First-principles data

At the DFT (r2SCAN) level, mercury tin sulfide (HgSnS3) (P21/m) shows a net moment of 0.0 μB/atom.
According to r²SCAN+rVV10, CuRb5O2S (P4/mmm) has a net moment of 0.0 μB/atom.
At the DFT (r2SCAN) level, WSi (P4/nmm) shows a net moment of 0.0 μB/atom.
According to DFT (r2SCAN), strontium scandium oxide (Sr2ScO3) (Immm) has a net moment of 0.0 μB/atom.
At the HSE06+D3 level, Ge2Te3 (P-31m) shows a net moment of 0.0 μB/atom.
At the DFT (r2SCAN) level, gadolinium bismuth oxide (GdBiO3) (R-3) shows a net moment of 0.0 μB/atom.
At the DFT (r2SCAN) level, the Li-Ni-Al compound LiNi2Al8 (P21/c) shows a net moment of 0.0 μB/atom.
According to DFT (r2SCAN), Ti3TaGe2C2 (P3m1) has a net moment of 0.0 μB/atom.
At the r²SCAN+rVV10 level, YTeSe (Cmcm) shows a net moment of 0.0 μB/atom.
At the r²SCAN0 level, calcium cadmium oxide (Ca3CdO4) (Cmmm) shows a net moment of 0.0 μB/atom.
At the DFT (r2SCAN) level, tantalum vanadium carbide (TaV2C) (Cmcm) shows a net moment of 0.0 μB/atom.
At the DFT (r2SCAN) level, Cu2PSe4 (I-42m) shows a net moment of 0.0 μB/atom.